Aurivillius-phase strontium bismuth tantalate (No. 36), zinc incorporated on the tantalum sublattice
functional: DFT-r2SCAN
number of unpaired electrons per defect of charge +2: 1
number of unpaired electrons per defect of charge +1: 0.0
number of unpaired electrons per defect of charge 0: 1
number of unpaired electrons per defect of charge -1: 0.0
number of unpaired electrons per defect of charge -3: 0.0

β-Si3N4 (0001) facet functionalized with NH2 at 6.0/nm² and NH at 6.0/nm², Hf atom (bonded to 4 F, and to N of the surface) of intact adsorbed HfF4, θ = 0.67 nm⁻²
functional: r²SCAN ΔSCF on r²SCAN+rVV10 geometries
remark: not checked against measurements; less sure, as electrons probably drifted into a level that the hole pulls down; less sure for a transition metal in a compound
Hf 4f7/2 CLS relative to Hf coordinated to 4 F in an isolated HfF4 molecule: -3.59 eV
final-state contribution to the Hf 4f7/2 core-level shift relative to Hf bonded to 4 F in gas-phase HfF4: -1.61 eV

InGaZnO4 (amorphous, low density, 5.24 g/cm³), Ga atom (bonded to 4 O at 1.82 to 1.89 Å), non-defective cell, melt-quench realization 8
functional: LAK on r²SCAN geometries
remark: such values missed their lab check; a learned potential made the glass
C_Q(⁷¹Ga): 11.4 MHz

S-substituted InAs (F-43m, 3.7% S occupancy on the As site, 6.6×10²⁰ cm⁻³), regular array of uncharged dopant atoms, r2SCAN+rVV10-optimized cell of the undoped host, spin-orbit effects omitted
functional: TASK on r²SCAN geometries
remark: not checked against measurements
εF − εc for rigid undoped-host bands at matched electron concentration: 1.285 eV
rigid-band density of states at the Fermi level of the undoped host at the same electron concentration: 3.5e+21 per eV per cm³

reaction Ir(MeCp)(cod)* + O* → Ir(cyclo[CCH2CH2CHCHCH2CH2CH])(MeCp)* + OH* on Ir(211), cod: 1,5-cyclooctadiene
functional: optB88-vdW//rev-vdW-DF2
remark: the same calculation in rev-vdW-DF2 missed its lab check
activation energy relative to the separately adsorbed reactants: 1.76 eV

thermal ALD of IrSi on Si-terminated IrSi(011) (axes b < a < c) from Ir(acac)3, then SiH2Cl2, doses: 10 Pa for 2 s then 100 Pa for 10 s, with 5 s purges, acac: acetylacetonate
functional: a mean-field microkinetic model on rev-vdW-DF2 (worse than guessing on published processes)
remark: this model missed its lab check; growth from the precursor alone may be false; the model has no sink for the precursor's carbon, so any that stays limits growth; some by-products' volatility is assumed; no growth of IrSi, with solid SiO2 favoured; that may be false, as this functional puts deposition too far uphill
net Ir growth per cycle at 100 °C: 0.00 atoms/nm²
net Si growth per cycle at 100 °C: 0.00 atoms/nm²

cobalt monosilicide (CoSi) (No. 198), Si lattice sites left vacant at random, defect site fraction 12.0/100 overall, 24% on Si sites, spin-polarized with FM initial guess
functional: r²SCAN on PBEsol geometries
remark: this functional tends to overestimate metals' moments
Fermi-level DOS per atom: 0.39 states/(eV atom)

an isolated pair of neutral Na and La atoms, lowest electronic state found, relative to the separate atoms
functional: scalar-relativistic MP2
remark: not checked against measurements; less sure, as one determinant describes the pair poorly
V(r = 2.2 Å): 2.148 eV
V(r = 2.4 Å): 1.174 eV
V(r = 2.6 Å): 0.607 eV
V(r = 2.8 Å): 0.330 eV

gas-phase dissociative electron attachment e⁻ + Si(tBu)Cl2 → Si(tBu)Cl + Cl⁻
functional: ωB97M-V//ωB97X-D3(BJ)
remark: not checked against measurements
minimum energy thermochemically required for the reaction at 0 K: -0.24 eV

Hf(OiPr)4 adsorbed on amorphous SiO2 with 4.1 F per nm², intact molecule, surface coverage 0.69 nm^-2
functional: r²SCAN+rVV10
remark: one small patch, and a learned potential made the glass; the surface is metastable, as it has a lower form
shortest Hf-F bond length between adsorbate and surface: 2.11 angstrom
shortest O-Si bond length between adsorbate and surface: 1.70 angstrom
largest change in d(Hf–O) from the free to the adsorbed molecule: 0.323 angstrom
largest change in d(C–O) from the free to the adsorbed molecule: 0.072 angstrom
largest change in C-C bond length on adsorption: -0.011 angstrom

gas-phase dissociative ionization e⁻ + SiMe(NMe2)3 → Si(NMe2)3⁺ + CH3 + 2 e⁻
functional: PBE0-D3(BJ)//ωB97X-D3(BJ)
remark: not checked against measurements
minimum energy thermochemically required for the reaction at 0 K: 8.76 eV

the reaction RuCp2* → Ru(Cp)* + (Cp)* on Ru(0001) precovered with 3.8 NH per nm², 1.59 nm² cell
functional: rev-vdW-DF2
remark: the saddle is mainly another motion than the bond's breaking
breaking Ru-C bond distance at the TS: 2.19 angstrom
ν_imag of the transition state (magnitude, slab frozen): 52 1/cm
net adsorbate charge at the transition state from Bader analysis: -0.26 e
ZPE correction to the forward barrier: -0.19 eV

a single Pt adatom at a B step (with a triangular microfacet) of Cu(111)
functional: r²SCAN+rVV10
remark: this method missed its lab check on metal adatoms; the adatom is metastable, as it's lower once it enters or rearranges the surface
ΔE_ads at the bottom of the step, from the free atom (negative for exothermic adsorption): -5.875 eV

rutile TiO2 with 2 Al for Ti and 1 O vacancy in 8 formula units, lowest arrangement found, (101) film clamped to the lattice of SnO2, space group P1, the ideal rutile cell's axes, single domain at 0 K and fixed strain
functional: DFT-PBEsol
remark: the same calculation in r2SCAN+rVV10 missed its lab check; the cell is polar, so this may be a frozen ferroelectric's response; undoped rutile TiO2 comes out much too soft
mean static relative permittivity: 57.7
static out-of-plane permittivity: 70.9
static relative permittivity along the a axis: 35.5
static κ along the b axis: 39.4
static k value in the c direction: 98.1

2D MoS2 (one monolayer thick) after uptake of 8.6 O atoms per nm², 1.40 nm² surface cell
functional: r²SCAN+rVV10
remark: a rebuilt layer, which a real surface needn't reach
broken back-bond count per simulation cell: 12

the gas-phase protolysis WCl5 + N2H4 → W(NH2NH)Cl4 + HCl
functional: CCSD(T)//ωB97X-D3(BJ)
remark: the same calculation in ωB97M-V missed its lab check on activation energies; a lower saddle may exist; a far lower saddle may exist; strong spin-orbit coupling is left out; its basis overbinds saddles with such heavy atoms, so the barrier is probably too low
transition-state enthalpy at 298 K (relative to the separated reactants, doublet path, step 2 of 2): -52.7 kJ/mol